DFT results

HfZrN2 (C2/m), C2/m ordering by PBE → computed band gap 0.00 eV
NaLaBi (I4/mmm) by PBE → formation energy per atom -0.47 eV atom⁻¹
ZrPt3Se8 (P2/m), P = 2 GPa by PBE+D3(BJ) → volume 20.5 Å³ per atom
IrCu3 (C2/m) by r²SCAN → computed band gap 0.00 eV